## CoPd2Pt6 [P-6m2, no. 187]
r2SCAN results
magnetization M: 0.0 μB per atom